Simulation summary

Cd3Mg3SeTe5 [Cm] | DFT-PBEsol | atomic volume: 32.5 Å³/atom
ZrSnTe4, sheet, +1.6% biaxial strain in its plane | DFT-PBE | average nearest-neighbor distance: 2.939 Å | height difference Δz between the highest and lowest atoms: 3.528 Å | shortest center-to-vertex distance in the Te coordination polyhedron: 2.928 Å | longest Te–X distance (X = first-shell neighbor): 3.084 Å
ScSbSeTe2, two-dimensional (2D) nanosheet | DFT-PBEsol (remark: without LO-TO splitting) | maximum zone-center phonon frequency (no LO-TO splitting): 252 cm-1
Fe2Te3O9 [P63/m] | PBE+U | largest atomic spin magnetic moment: 4.310 μB [lab value: Fe2Te3O9 (phase not stated): ordered moment 4.6 μB (for Fe, helical structure, plane normal along c, neutron diffraction)]
hexagonal close-packed platinum | DFT (LDA) (remark: doubtful) | density of electronic states g(E) within roughly 0.2 eV on either side of the Fermi level: 1.867 states/eV per atom
gamma-CuI [F-43m] | DFT-PBEsol | harmonic mean of the directional hole effective masses: 0.371 m_e [lab value: hole mass 1.4 m_e (γ)]
Sr2HfZrO6 [No. 123] | DFT-PBE | E_form: -3.32 eV/atom
Bi2InSbTe6, two-dimensional (2D) nanosheet | DFT-r2SCAN (remark: doubtful) | harmonic mean of the directional hole effective masses: 1.022 m_e